Computed values

## clean Si(100)-p(2×2) asymmetric-dimer surface after addition of 16.9 F/nm², one impact of a neutral 25 eV Ar atom, normal incidence (θ = 0°), target point 0.1 Å from the highest Si atom, passing 1.43 Å from F 0.7 Å above the top and 1.53 Å from F 0.7 Å above the top, slab held at 0 K, at F_max on the projectile
r2SCAN results
remark: not checked against measurements; one trajectory, not a mean
P.E. w.r.t. the resting slab and a non-interacting projectile: 14.22 eV